Simulation summary

[r²SCAN] Y₂Pd₂Al (C2/c, no. 15): calculated band gap = 0.00 eV